DFT results

compound  space group  case  method  calculated band gap [eV]
tetragonal SrCa3Rh4Sn4  I4mm  -  HISS  0.00
TiRuFeGe  F-43m  -1.5% uniaxial strain along [001]  HISS  1.61
monoclinic Cs2Al2As2S  C2/m  under 2 GPa  HSE  2.28
tetragonal RbNaLi2Te2  P4mm  -  HSE  2.67
trigonal CsLiZrF6  P312  -  DFT-LDA  6.94
BePbSb2  I-42d  +2% biaxial strain in the (100) plane, other dimensions held  HSEsol  0.00
tetragonal LaSb2O4I  P4/mmm  -  HSE  1.32
tetragonal WIr2Ni  P4/mmm  -  PBEsol+SOC  0.00
BaPH  R3m  -  r2SCAN0  2.33
SnBiF5  C2/c  -  GGA-PBEsol  2.89
Cd2SeO  P-4m2  -  r²SCAN  0.00
cubic CuBC4N4  P-43m  uniaxial strain ∥ [001]: -1.5%  EV93  3.22
monoclinic RbK3Zn2As2H2  Pm  uniaxial strain ∥ [001]: -3.6%  GW (G₀W₀@PBEsol)  2.45
orthorhombic Ta5TiN6  Imm2  -  DFT-LDA  0.00
rhombohedral SrLaPS  R3m  -  HSE  1.54
rhombohedral Zn2AlBiO6  R3  -3% biaxial (11-20) strain at constant perpendicular cell length  HSE  2.63